Computed values

ScIn3Bi2O4 (space group Amm2) by GGA-PBEsol → average volume per atom 18.5 Å³/atom